Computed values

Ga2AlInO6 (Pm), 2 + 2 superlattice; PBEsol; volume per atom 11 A^3/atom
GeSi6Sn (P3m1), 3/3 SL; LDA; volume per atom 21 A^3/atom
SnBiSbTe4, sheet; rev-vdW-DF2; VBM depth below vacuum 5.2 eV
Cu3SeTe (Pmm2), 3/3 SL; PBEsol; volume per atom 17 A^3/atom
Al2AsSb (R3m); PET-OMAD-S (machine-learned potential); volume per atom 26 A^3/atom
tungsten ditelluride, sheet, double layer, interlayer rotation 180°, Te–Te eclipsed across the interface; LDA; EA 3.8 eV
C2HfW2Zr (P3m1), 1/1 SL; PBEsol; volume per atom 14 A^3/atom
AlCuNiTi (P4mm); PET-OMat-S (machine-learned potential); formation enthalpy -0.4 eV/atom
iron(II) bromide, sheet, parallel-stacked bilayer with Br directly above non-interfacial Br; LDA; density of states within about 0.2 eV of the Fermi energy 1.254 states/eV per atom; spin polarization P close to the Fermi level -100 %; maximum site-projected spin moment 3.330 μB
CoGeLa2MnSi (Pm), 2/2 SL; BLYP; total magnetic moment per atom 0.2 μB per atom
Co3V (I4/mmm); PW91 (remark: doubtful: it includes the strain energy of another functional's geometry); formation enthalpy -0.1 eV/atom
Hf2ZrTiO8 (P-4m2), 2 + 2 superlattice; GLLB-SC (remark: doubtful); harmonic average of the effective mass of holes over crystal directions 2.771 m_e
LiMg (P-6m2), 3/3 SL; LDA (VWN); density of states within about 0.4 eV of the Fermi energy 0.426 states/eV per atom
CHf2NTi2 (I-4m2), 1/1 SL; PET-OMAD-S (machine-learned potential); polycrystalline shear modulus in the Voigt-Reuss-Hill approximation 92.73 GPa; Hill-averaged Young's modulus 232.1 GPa; elastic constant C11 354.7 GPa; elastic constant C12 100.7 GPa; elastic constant C13 86.75 GPa; elastic constant C33 199.3 GPa
tin disulfide, sheet, 180°-twisted bilayer with S directly above non-interfacial S; PBE+D3(BJ); EA 5.3 eV
cadmium bromide, sheet; r2SCAN+D3(BJ); lattice constant a 3.986 angstrom; mean nearest-neighbor separation 2.787 angstrom; thickness t measured between outermost atomic centres 3.143 angstrom
VAsBr, sheet, two layers, turned 180°, As over V; PBE+D3(BJ); lattice constant a 3.310 angstrom; mean nearest-neighbor separation 2.507 angstrom; thickness t measured between outermost atomic centres 9.569 angstrom; vertical separation of the two layer centers 6.277 angstrom
Ag2LaO4Sc (P2/c), 2/2 SL; r²SCAN (remark: doubtful); harmonic average of the effective mass of holes over crystal directions 1.561 m_e
SnSi2GeO8 (P-4m2), 1 + 1 superlattice; LDA (remark: doubtful); harmonic average of the effective mass of holes over crystal directions 2.268 m_e
As2BaPt2Sr (P-6m2), 2/2 SL; LDA; calculated energy gap 0.0 eV
MgGeAsP (I212121), 1 + 1 superlattice; PBE; harmonic average of the effective mass of holes over crystal directions 0.183 m_e
Au2CuIn3PdSn (Pmm2), 1/1 SL; PBE; density of states within about 0.4 eV of the Fermi energy 0.355 states/eV per atom
zinc-blende gallium arsenide (F-43m); GLLB-SC; calculated energy gap 1.0 eV [observed: band gap = 1.42 eV (300 K, bulk)]
Al4AsN2P (Pm); PBEsol; mean Al NN distance 1.979 angstrom